Computed values

compound & space group & case & theory & remark & result \\
\hline
Nb3CrC4 & Pm-3m & +2% biaxial strain in the (001) plane & HISS & - & lowest zone-center optical phonon frequency (negative if imaginary) 192.2 cm^-1 \\
CoSi₂Zr₂ & C2/m & uniaxially strained by +1.6% along [010] & DFT-HSE06 & - & calculated band gap 0.00 eV \\
Ag₂PdZr & I4/mmm & - & BEEF-vdW & - & density of electronic states g(E) within roughly 0.2 eV on either side of the Fermi level 0.779 states/eV per atom; mean Fermi velocity ⟨vF⟩ 2.969 10⁵ m/s \\
B₂NiPt & Pmn2₁ & - & DFT (LDA) & - & calculated band gap 0.00 eV \\
rocksaline MgMoN₂ & - & uniaxial [112̄0] strain of +1.6%, laterally clamped & EV93 & - & calculated band gap 0.67 eV \\
Mg2CoZn3 & R-3m & - & optB86b-vdW & - & formation energy per atom -0.16 eV per atom \\
GeSi4C5 & I-4 & - & AFQMC & - & cohesive energy 6.290 eV per atom \\
Sc5Cr & Cmmm & - & DFT-PBEsol & not the ground state & density of electronic states g(E) within roughly 0.2 eV on either side of the Fermi level 1.498 states/eV per atom; spin polarization near the Fermi level -20.82 %; Hill shear modulus 33.62 GPa; isotropic Young's modulus in the Voigt–Reuss–Hill (VRH) scheme 85.45 GPa; largest single-site spin moment (m_max) 2.782 Bohr magnetons; ν_VRH 0.271 \\
AsGaInP & P222₁ & - & vdW-DF3-opt2 & - & V/N 24.5 Å³/atom \\
At₂Cd & P4₂/nmc & - & HSE06+D3 & - & lowest zone-center optical phonon frequency (negative if imaginary) 16.12 cm^-1 \\
MgSe₄Zn₃ & R3m & - & B1WC & - & calculated band gap 2.36 eV \\
Hf₃Pd & P4/mmm & - & PET-OMat-S (machine-learned potential) & - & V/N 20.1 Å³/atom \\
Hf2TaVS4Se4 & C2/m & - & optB88-vdW+SOC & - & net magnetization 0.16 μ_B/atom \\
CsRbV2N4 & F-43m & - & HSE12s & - & calculated minimum direct energy gap 1.461 eV \\
AsCuNa₂Se₄ & I4̄2m & - & MACE-MPA-0 (machine-learned potential) & doubtful: the cell is unstable against strain in DFT & single-crystal elastic constant C44 4.01 GPa; ν_VRH 0.386; longitudinal wave speed cL in a polycrystal 3.168 km s⁻¹; speed of sound (shear waves, polycrystal) 1.368 km s⁻¹; elastic Debye temperature θD 152.2 K \\
InPS₃Se & P1 & uniaxially strained by -3% along [001] & HISS & - & calculated minimum direct energy gap 3.749 eV \\
As₃B₂Ga & P3m1 & - & rMS-RPBEl & - & V/N 16.8 Å³/atom \\
O₈SiSn₆ & F4̄3m & - & r2SCAN+rVV10 & - & calculated band gap 1.58 eV \\
Ca₄ClIN₂ & P6̄m2 & uniaxially strained by -2% along [112̄0] & G0W0+BSE & - & lowest direct exciton binding energy 0.645 eV; energy of the first bright exciton 3.287 eV; refractive index at 589 nm including excitonic effects 2.305 \\
AlPt₄Ti & Cmmm & +3% equibiaxial strain in (001) & DFT-PBEsol & - & V/N 15.0 Å³/atom \\
Sc₂Se₃ & Pnma & - & DFT-PBEsol & - & formation energy per atom -1.64 eV per atom \\
RuTa₄W & P4/mmm & - & DFT-PBEsol & - & lowest zone-center optical phonon frequency (negative if imaginary) 74.43 cm^-1; ρph(300 K) in the ab plane 7.709 uOhm cm; ρc (phonon-limited, 300 K) 14.61 uOhm cm; dimensionless electron–phonon coupling λel-ph 0.285; mean free path of electrons at 300 K 14.06 nm \\
CGe₃Si₆ & Cm & - & DFT-HSE06 & - & V/N 18.7 Å³/atom \\
GaSbSe₄ & P4̄2c & - & rVV10 & without LO-TO splitting & highest Γ-point phonon frequency 261 cm^-1 \\
Mg₄SSe₃ & Pm3̄m & uniaxially strained by +0.8% along [110] & DFT-HSE06 & - & calculated minimum direct energy gap 2.735 eV \\
CdGeLi₂S₂Te₂ & Fmm2 & - & DFT-PBEsol & - & formation energy per atom -0.63 eV per atom \\
La₃S₃SeTe₂Tl₃ & Cm & - & DFT-HSE06 & - & calculated band gap 2.32 eV \\
Cd₃Mg₃Se₅Te & P3m1 & uniaxially strained by -2.4% along [0001] & DFT-HSE06 & - & V/N 28.4 Å³/atom \\
Al₃O₆P₂Sc₃ & C2/m & - & MACE-MPA-0 (machine-learned potential) & - & elastic Debye temperature θD 452.3 K \\
Co4PtAl5 & P4/mmm & - & DFT-PBEsol & without LO-TO splitting & highest Γ-point phonon frequency 411 cm^-1 \\
Li2Be2PAs & P-6m2 & - & PET-OMat-S (machine-learned potential) & - & single-crystal elastic constant C44 18.66 GPa; ν_VRH 0.207; longitudinal wave speed cL in a polycrystal 6.225 km s⁻¹; speed of sound (shear waves, polycrystal) 3.785 km s⁻¹; elastic Debye temperature θD 506.3 K \\
AgAu₄Sn & F4̄3m & - & MACE-MPA-0 (machine-learned potential) & - & Hill shear modulus 15.13 GPa; isotropic Young's modulus in the Voigt–Reuss–Hill (VRH) scheme 43.02 GPa; single-crystal elastic constant C11 101.5 GPa; single-crystal elastic constant C12 86.67 GPa; single-crystal elastic constant C44 24.25 GPa; ν_VRH 0.422 \\